Ca2FeO3 in Immm was studied in PBEsol, where its net spin moment equals 0.42 Bohr magnetons per atom.
Within PBEsol, KHF$_{2}$ in P6$_{3}$/mmc is found to have a c$_{44}$ of 2.89 GPa and an aggregate compressional wave velocity V$_{P}$ of 3.986 km s⁻¹.